DFT results

r2SCAN+rVV10 predicts that RbAuBr<sub>3</sub>Cl [P2<sub>1</sub>] has a magnetic moment of 0.00 μB per atom.

r2SCAN+rVV10 gives BeHF [C2] a magnetic moment of 0.00 μB per atom.

r²SCAN gives Mn<sub>8</sub>Al<sub>9</sub>Si<sub>7</sub> [P4mm] (remark: the magnetic order is undecided) a magnetic moment of 0.04 μB per atom.

GGA-PBE gives CsB<sub>3</sub>Br<sub>3</sub> [Fm-3m] a magnetic moment of 0.00 μB per atom.

r2SCAN+rVV10 gives Tb<sub>4</sub>AsTe<sub>3</sub> [I4/mmm] (remark: 4f moments left out) a magnetic moment of 0.00 μB per atom.

r2SCAN+rVV10 predicts that Fe<sub>2</sub>VBr<sub>6</sub> [P2/m] (remark: the magnetic order is undecided) has a magnetic moment of 1.22 μB per atom.

r2SCAN+rVV10 gives LuIrS3 [Pnma] a magnetic moment of 0.00 μB per atom.

GGA-PBE predicts that Y<sub>5</sub>Mg<sub>3</sub> [Im-3m] has a magnetic moment of 0.00 μB per atom.

rev-vdW-DF2 gives RbTl4Br5 [P4/mmm] a magnetic moment of 0.00 μB per atom.

r²SCAN predicts that KNiRuF<sub>6</sub> [P1] has a magnetic moment of 0.11 μB per atom.

HSE gives stannite-type Cu<sub>2</sub>ZnGeSe<sub>4</sub> a magnetic moment of 0.00 μB per atom.

r²SCAN gives Cs<sub>2</sub>NiSbAs [Ama2] a magnetic moment of 0.00 μB per atom.

r²SCAN gives FeOCl [Pmmn] a magnetic moment of 0.00 μB per atom.

r²SCAN predicts that LiTaWO<sub>6</sub> [Ima2] has a magnetic moment of 0.00 μB per atom.

r²SCAN predicts that PtSn<sub>2</sub>O<sub>6</sub> [Pnnm] has a magnetic moment of 0.00 μB per atom.

r²SCAN gives Li3Bi [Pm-3n] a magnetic moment of 0.00 μB per atom.